formula	system	functional	remark	net Cu deposition per ALD cycle at 100 °C [atoms/nm²]	net Cu deposition per ALD cycle at 200 °C [atoms/nm²]	net Cu deposition per ALD cycle at 300 °C [atoms/nm²]
thermal ALD of Cu on Cu(111) from Cu(hfac)2, then NH3, then H2	doses: 10 Pa for 2 s then 100 Pa for 10 s then 100 Pa for 10 s, with 5 s purges, hfac: hexafluoroacetylacetonate	a mean-field microkinetic model on optB88-vdW//rev-vdW-DF2 (worse than guessing on published processes)	this model missed its lab check; the precursor already loosens a ligand as it lands; the model has no sink for the precursor's carbon, so any that stays limits growth; no growth of Cu, with solid C favoured; that may be false, as this functional puts deposition too far uphill	0.028	0.00	0.11